Computed values

Crystal	System	Theory	Remark	Result
Si–O bond breaking by OH⁻ in aqueous solution for Si(C6H5)(OH)2–OSiH3, a cluster model of a low-k dielectric film or silane monolayer	3 extra explicit H2O, [etchant] = 1 M, associative pathway	ωB97M-V/SMD//B3LYP-D4	this method missed its lab check	electronic energy of the pre-reaction complex with respect to the separated reactants -93.8 kJ/mol; ΔE_elec of TS1 (Si-O formation) vs. separated reactants -44.8 kJ/mol; electronic energy ΔE of the addition intermediate referenced to the free reactants -76.6 kJ/mol; electronic energy of the silicon–oxygen bond cleavage transition state (TS2) referenced to the infinitely separated reactants -54.1 kJ/mol; electronic energy of the post-reaction complex with respect to the separated reactants -93.3 kJ/mol
the aqueous oxidation of the Si-Si bond of SiF-Si at a corner of a ten-atom cage cut from silicon and capped with H, as on a (111) face (a cluster model of silicon) by H2O2 with HCl	3 further explicit waters, etchant at 1 mol/L, its parts already together, multistep oxidation	ωB97M-V/SMD//B3LYP-D4	this method missed its lab check	electronic energy of the pre-reaction complex with respect to the separated reactants -27.1 kJ/mol; E_elec rel. to isolated reactants (TS1, Si-O formation/H transfer) 30.2 kJ/mol; electronic energy ΔE of the addition intermediate referenced to the free reactants 29.2 kJ/mol; relative electronic energy of TS2 (Si-O forming, Si-Si breaking, O-O breaking, H transfer) vs. separated reactants 47.1 kJ/mol; electronic energy of the post-reaction complex with respect to the separated reactants -534.9 kJ/mol
the aqueous cleavage of the Si-O bond of SiF3-OTi(OH)3 (a cluster model of a silicate of Ti) by HF2⁻	3 further explicit waters, etchant at 1 mol/L, associative path	ωB97M-V/SMD//B3LYP-D4	this method missed its lab check; includes the metal's uptake of water; the metal may hold too few waters; forms with a further bridge, which can be much lower, were left out	electronic energy of the pre-reaction complex with respect to the separated reactants -86.5 kJ/mol; E_elec rel. to isolated reactants (TS1, Si-F formation/H transfer) -69.5 kJ/mol; first-intermediate (adduct) electronic energy relative to the free reactants -124.0 kJ/mol; ΔE_el(TS2, Si–F formation) vs. separated reactants -91.8 kJ/mol; electronic energy of the addition intermediate Int2 relative to the separated-reactant asymptote -155.1 kJ/mol; ΔE(TS3) vs. separated reactants (3 H transfers) -89.5 kJ/mol
the aqueous cleavage of the Ge-Si bond of Ge(SiH3)(OH)F-SiH3 (a cluster model of SiGe) by OH⁻	3 further explicit waters, etchant at 1 mol/L, associative path	ωB97M-V/SMD//B3LYP-D4	this method missed its lab check	electronic energy of the pre-reaction complex with respect to the separated reactants -65.8 kJ/mol; E_elec rel. to isolated reactants (TS1, Ge-O formation/H transfer) -49.6 kJ/mol; first-intermediate (adduct) electronic energy relative to the free reactants -90.6 kJ/mol; electronic energy of the germanium–silicon bond cleavage transition state (TS2) referenced to the infinitely separated reactants -1.4 kJ/mol; electronic energy of the second intermediate (bond cleaved, new group on the central atom) relative to the separated reactants -2.5 kJ/mol; electronic energy ΔE of the third TS (transfer of H) measured from the isolated reactants 18.4 kJ/mol
the aqueous cleavage of the Si-O bond of Si(CH3)(OH)2-OSi(OH)3 (a cluster model of a low-k organosilicate) by water (helped by NH3)	3 further explicit waters, etchant at 1 mol/L, associative path	ωB97M-V/SMD//B3LYP-D4	this method missed its lab check	electronic energy of the pre-reaction complex with respect to the separated reactants -78.9 kJ/mol; ΔE_elec of TS1 (Si-O formation) vs. separated reactants -14.8 kJ/mol; electronic energy ΔE of the addition intermediate referenced to the free reactants -30.1 kJ/mol; electronic energy of the silicon–oxygen bond cleavage transition state (TS2) referenced to the infinitely separated reactants -12.3 kJ/mol; electronic energy of the post-reaction complex with respect to the separated reactants -54.6 kJ/mol
the aqueous cleavage of the Si-Si bond of Si(SiH3)(OH)2-SiH3 (a cluster model of silicon) by HF2⁻	4 further explicit waters, etchant at 1 mol/L, associative path	ωB97M-V/SMD//B3LYP-D4	this method missed its lab check	electronic energy of the pre-reaction complex with respect to the separated reactants -49.4 kJ/mol; E_elec rel. to isolated reactants (TS1, Si-F formation/H transfer) -11.9 kJ/mol; first-intermediate (adduct) electronic energy relative to the free reactants -43.4 kJ/mol; relative electronic energy of TS2 (2 H transfers, separated reactants as zero) -14.6 kJ/mol; electronic energy of the addition intermediate Int2 relative to the separated-reactant asymptote -29.0 kJ/mol; electronic energy of the third transition state relative to the separated reactants (Si-Si breaks) -11.7 kJ/mol
H3O⁺-promoted hydrolysis of the Si–N bond of the Si3N4 model cluster SiF3-NHSiH3 in water	4 extra explicit H2O, [etchant] = 1 M, associative pathway	ωB97M-V/SMD//B3LYP-D4	this method missed its lab check; probably too high, as the hydronium must stay beside the bond	electronic energy of the pre-reaction complex with respect to the separated reactants -25.4 kJ/mol; ΔE_elec of TS1 (Si-O formation) vs. separated reactants -28.2 kJ/mol; first-intermediate (adduct) electronic energy relative to the free reactants -34.7 kJ/mol; relative electronic energy of TS2 (2 H transfers, separated reactants as zero) -24.3 kJ/mol; electronic energy of the addition intermediate Int2 relative to the separated-reactant asymptote -70.7 kJ/mol; electronic energy of the post-reaction complex with respect to the separated reactants -111.9 kJ/mol
aqueous cleavage of the Si-Si bond of Si(OH)-Si at a corner of a ten-atom cage cut from silicon and capped with H, as on a (111) face (a cluster model of silicon) by HF with H3O⁺	3 extra explicit H2O, [preassociated etchant] = 1 M, associative mechanism	ωB97M-V/SMD//B3LYP-D4	this method missed its lab check	electronic energy of the pre-reaction complex with respect to the separated reactants -43.6 kJ/mol; E_elec rel. to isolated reactants (TS1, Si-F formation/H transfer) 12.6 kJ/mol; electronic energy ΔE of the addition intermediate referenced to the free reactants -0.7 kJ/mol; relative electronic energy of TS2 (Si-Si breaking and 3 H transfers) vs. separated reactants 58.4 kJ/mol; electronic energy of the post-reaction complex with respect to the separated reactants -128.7 kJ/mol
Ga–N bond cleavage in Ga(OH)2(H2O)-NH2 (a cluster model of GaN) by H3PO4 in aqueous solution	with 3 extra explicit water molecules and 1 M etchant, route where the new group first attaches to the metal	ωB97M-V/SMD//B3LYP-D4	this method missed its lab check; includes the metal's uptake of water; the metal may hold too few waters	electronic energy of the pre-reaction complex with respect to the separated reactants -84.9 kJ/mol; ΔE_elec of TS1 (Ga-O formation) vs. separated reactants -66.1 kJ/mol
Si–Si scission by OH⁻(aq) at Si(OH)-Si in a Si(111) cluster model (corner site, H-terminated Si10 cage)	3 extra explicit H2O, [etchant] = 1 M, associative pathway	ωB97M-V/SMD//B3LYP-D4	this method missed its lab check	electronic energy of the pre-reaction complex with respect to the separated reactants -82.3 kJ/mol; E_elec rel. to isolated reactants (TS1, Si-O formation/H transfer) -32.7 kJ/mol; electronic energy ΔE of the addition intermediate referenced to the free reactants -67.3 kJ/mol; electronic energy of the second transition state relative to the separated reactants, Si-Si breaks and H transfer -25.8 kJ/mol; electronic energy of the post-reaction complex with respect to the separated reactants -145.2 kJ/mol
Ge-H bond oxidation by H2O2 with HF in aqueous solution, Ge(GeH3)3-H cluster model of germanium	3 extra waters included explicitly, relative to the preassociated etchant at 1 M, single-step oxidation path	ωB97M-V/SMD//B3LYP-D4	this method missed its lab check	electronic energy of the pre-reaction complex with respect to the separated reactants -27.1 kJ/mol; electronic energy of the post-reaction complex with respect to the separated reactants -392.9 kJ/mol
wet-etch cleavage of the B–N linkage in B(NH2)2–NHB(NH2)2 by OH⁻ in aqueous solution, a cluster model for boron nitride	3 extra explicit H2O, [etchant] = 1 M, associative pathway	ωB97M-V/SMD//B3LYP-D4	this method missed its lab check	electronic energy of the pre-reaction complex with respect to the separated reactants -41.3 kJ/mol; ΔE_elec of TS1 (B-O formation) vs. separated reactants 20.0 kJ/mol; first-intermediate (adduct) electronic energy relative to the free reactants -21.7 kJ/mol; E_el(TS2, H transfer) − E_el(separated reactants) 6.8 kJ/mol; electronic energy of the addition intermediate Int2 relative to the separated-reactant asymptote -16.8 kJ/mol; TS3 electronic energy (B-N bond breaks, vs. free reactants) -1.8 kJ/mol
the aqueous cleavage of the Si-O bond of SiF3-OSiH3 (a cluster model of SiO2) by acetic acid	3 further explicit waters, etchant at 1 mol/L, associative path	ωB97M-V/SMD//B3LYP-D4	this method missed its lab check	electronic energy of the pre-reaction complex with respect to the separated reactants -33.0 kJ/mol; ΔE_elec of TS1 (Si-O formation) vs. separated reactants -23.8 kJ/mol; first-intermediate (adduct) electronic energy relative to the free reactants -46.1 kJ/mol; ΔE_el(TS2, Si–O formation) vs. separated reactants -30.0 kJ/mol; electronic energy of the addition intermediate Int2 relative to the separated-reactant asymptote -50.4 kJ/mol; ΔE(TS3) vs. separated reactants (2 H transfers) -25.7 kJ/mol
breaking of the Si-O bond in a cluster model of SiGe, Si(GeH3)3-OH, on reaction with HF2⁻ in the aqueous phase	3 extra explicit H2O, [etchant] = 1 M, associative pathway	ωB97M-V/SMD//B3LYP-D4	this method missed its lab check	electronic energy of the pre-reaction complex with respect to the separated reactants -44.3 kJ/mol; electronic energy of the first transition structure (Si–F formation accompanied by 2 H transfers) measured from the reactants at infinite separation -8.1 kJ/mol; electronic energy ΔE of the addition intermediate referenced to the free reactants -24.7 kJ/mol; electronic energy of TS2 (Si-O bond cleavage and H transfer) relative to the separated reactants -21.8 kJ/mol; electronic energy of the post-reaction complex with respect to the separated reactants -65.5 kJ/mol
aqueous-phase reaction SiF3-OSiH3 + H2O (+ CH3COOH) breaking the Si-O bond (cluster model of SiO2)	3 extra explicit H2O, [etchant] = 1 M, associative pathway	ωB97M-V/SMD//B3LYP-D4	this method missed its lab check	electronic energy of the pre-reaction complex with respect to the separated reactants -32.2 kJ/mol; first-intermediate (adduct) electronic energy relative to the free reactants -50.0 kJ/mol; ΔE_el(TS2, Si–O formation) vs. separated reactants -33.9 kJ/mol; electronic energy of the addition intermediate Int2 relative to the separated-reactant asymptote -67.1 kJ/mol; ΔE(TS3) vs. separated reactants (2 H transfers) -33.9 kJ/mol; electronic energy ΔE of the third reaction intermediate (adduct) measured from the separated reactants -53.0 kJ/mol
Si–N bond cleavage by aqueous HF2⁻ in the silicon nitride cluster model SiF3-NHSiF3	3 extra explicit H2O, [etchant] = 1 M, associative pathway	ωB97M-V/SMD//B3LYP-D4	this method missed its lab check	electronic energy of the pre-reaction complex with respect to the separated reactants -37.3 kJ/mol; ΔE_elec of TS1 (Si-O formation) vs. separated reactants -37.7 kJ/mol; first-intermediate (adduct) electronic energy relative to the free reactants -79.8 kJ/mol; relative electronic energy of TS2 (2 H transfers, separated reactants as zero) -76.5 kJ/mol; electronic energy of the addition intermediate Int2 relative to the separated-reactant asymptote -93.1 kJ/mol; electronic energy of the third transition state relative to the separated reactants (Si-F forms and 2 H transfers) -54.3 kJ/mol
aqueous oxidation of the Si-Si bond of Si(OH)3-SiH2BH3⁻ (a cluster model of boron-doped silicon) by HO2⁻	extra explicit H2O: 3, etchant: 1 mol/L, reaction type: multistep oxidation	ωB97M-V/SMD//B3LYP-D4	this method missed its lab check; continuum solvation is poor at so high a charge	electronic energy of the pre-reaction complex with respect to the separated reactants -71.5 kJ/mol; ΔE_elec of TS1 (Si-O formation) vs. separated reactants -9.7 kJ/mol; electronic energy ΔE of the addition intermediate referenced to the free reactants -52.0 kJ/mol; relative electronic energy of TS2 (Si-O forming, Si-Si breaking, O-O breaking, H transfer) vs. separated reactants -20.5 kJ/mol; electronic energy of the post-reaction complex with respect to the separated reactants -619.0 kJ/mol
wet-etch step in which aqueous F⁻ breaks the Ge-Si bond of the SiGe cluster model GeH2(SiH3)-SiH3	1 further explicit water, etchant at 1 mol/L, direct path with no adduct	ωB97M-V/SMD//B3LYP-D4	this method missed its lab check; with so few waters the separated reactants lie too high, so the etchant seems too reactive	electronic energy of the pre-reaction complex with respect to the separated reactants -10.0 kJ/mol; electronic energy of the first transition state relative to the separated reactants (Ge-F forms, Ge-O forms and Ge-Si breaks) 91.1 kJ/mol; intermediate's electronic energy (after bond scission and attachment of a new group to the center) referenced to the reactants at infinite separation 83.9 kJ/mol; E_el(TS2, H transfer) − E_el(separated reactants) 103.9 kJ/mol; electronic energy of the post-reaction complex with respect to the separated reactants -4.4 kJ/mol
wet-etch reaction in which NH2O⁻(aq) breaks the Si-Si bond of silicon native oxide modeled as a SiH(OSiH3)2-SiH3 cluster	3 extra explicit H2O, [etchant] = 1 M, associative pathway	ωB97M-V/SMD//B3LYP-D4	this method missed its lab check	electronic energy of the pre-reaction complex with respect to the separated reactants -45.7 kJ/mol; E_elec rel. to isolated reactants (TS1, Si-O formation/H transfer) -35.1 kJ/mol; first-intermediate (adduct) electronic energy relative to the free reactants -96.6 kJ/mol; TS2 electronic energy referenced to the free reactants (Si-Si bond-breaking step) -70.5 kJ/mol; electronic energy of the second intermediate (bond cleaved, new group on the central atom) relative to the separated reactants -75.6 kJ/mol; electronic energy ΔE of the third TS (transfer of H) measured from the isolated reactants -40.2 kJ/mol
Si-Si bond cleavage in SiH(SiH3)2-SiH3 (a cluster model of silicon) by HF2⁻ in aqueous solution	2 extra explicit H2O, [etchant] = 1 M, associative pathway	ωB97M-V/SMD//B3LYP-D4	this method missed its lab check	electronic energy of the pre-reaction complex with respect to the separated reactants -16.8 kJ/mol; ΔE_elec of TS1 (Si-F formation) vs. separated reactants 23.7 kJ/mol; first-intermediate (adduct) electronic energy relative to the free reactants 14.2 kJ/mol; TS2 electronic energy referenced to the free reactants (Si-Si bond-breaking step) 53.7 kJ/mol; electronic energy of the second intermediate (bond cleaved, new group on the central atom) relative to the separated reactants 70.5 kJ/mol; electronic energy ΔE of the third TS (transfer of H) measured from the isolated reactants 71.5 kJ/mol
OH⁻ + N(CH3)4⁺ cleavage of GeH3-H at its Ge-H bond in water	3 extra explicit H2O, [preassociated etchant] = 1 M, associative mechanism	ωB97M-V/SMD//B3LYP-D4	this method missed its lab check	electronic energy of the pre-reaction complex with respect to the separated reactants -17.9 kJ/mol; first-intermediate (adduct) electronic energy relative to the free reactants 55.5 kJ/mol; electronic energy of the second intermediate (bond cleaved, new group on the central atom) relative to the separated reactants 55.9 kJ/mol; electronic energy of the post-reaction complex with respect to the separated reactants -7.8 kJ/mol
Al–O bond cleavage in AlCl2(H2O)-OAl(OH)2(H2O) (a cluster model of Al2O3) by HF in aqueous solution	with 3 extra explicit water molecules and 1 M etchant, route where the new group first attaches to the metal	ωB97M-V/SMD//B3LYP-D4	this method missed its lab check; includes the metal's uptake of water; the metal may hold too few waters; forms with a further bridge, which can be much lower, were left out	electronic energy of the pre-reaction complex with respect to the separated reactants -107.7 kJ/mol; ΔE_elec of TS1 (Al-F formation) vs. separated reactants -86.6 kJ/mol; relative electronic energy of the intermediate with the bond uncleaved and a new ligand other than water at the metal center (separated reactants = 0) -143.4 kJ/mol; electronic energy of the aluminum–oxygen bond cleavage transition state (TS2) referenced to the infinitely separated reactants -99.1 kJ/mol; electronic energy of the post-reaction complex with respect to the separated reactants -126.0 kJ/mol
NH3-promoted Si–N hydrolysis of the silicon nitride model cluster Si(OH)3-NHSi(OH)3 in water	3 extra explicit H2O, [etchant] = 1 M, associative pathway	ωB97M-V/SMD//B3LYP-D4	this method missed its lab check	electronic energy of the pre-reaction complex with respect to the separated reactants -61.8 kJ/mol; E_elec rel. to isolated reactants (TS1, Si-O formation/H transfer) -18.6 kJ/mol; first-intermediate (adduct) electronic energy relative to the free reactants -48.4 kJ/mol; E_el(TS2, H transfer) − E_el(separated reactants) -17.1 kJ/mol; electronic energy of the addition intermediate Int2 relative to the separated-reactant asymptote -67.9 kJ/mol; TS3 electronic energy (Si-N bond breaks, vs. free reactants) -60.6 kJ/mol
zirconium silicate model compound SiF3-OZr(OH)3 undergoing H3PO4-facilitated Si–O hydrolysis in water	3 extra explicit H2O, [etchant] = 1 M, associative pathway	ωB97M-V/SMD//B3LYP-D4	this method missed its lab check; includes the metal's uptake of water; the metal may hold too few waters; forms with a further bridge, which can be much lower, were left out	electronic energy of the pre-reaction complex with respect to the separated reactants -128.7 kJ/mol; electronic energy of the first transition structure (Si–O formation accompanied by 2 H transfers) measured from the reactants at infinite separation -92.9 kJ/mol; first-intermediate (adduct) electronic energy relative to the free reactants -135.4 kJ/mol; E_el(TS2, H transfer) − E_el(separated reactants) -104.5 kJ/mol; electronic energy of the addition intermediate Int2 relative to the separated-reactant asymptote -121.4 kJ/mol; TS3 electronic energy (Si-O bond breaks, vs. free reactants) -92.1 kJ/mol